Computed values

| Crystal | Symmetry | Functional | Remark | Mixing energy relative to Na2PdAs2 and Na2PtAs2 in the Cmcm structure [meV/atom] |
|---|---|---|---|---|
| Na4PdPtAs4 | C2/m, No. 12 | r2SCAN meta-GGA | doubtful: it includes the strain energy of another functional's geometry | 1.164 |